the gas-phase reaction Hf(NMe2)3(OEt) → Hf(NMe2)2(OEt) + NMe2
functional: PBE0-D3(BJ)
remark: not checked against measurements
bond dissociation enthalpy at 298 K: 370.6 kJ/mol
entropy change of the reaction at 298 K and 1 bar: 183 J/(mol K)

gas-phase reaction ZrH4 → ZrH3 + H
functional: ωB97M(2)//PBE0-D3(BJ)
remark: not checked against measurements
bond dissociation enthalpy at 298 K: 300.3 kJ/mol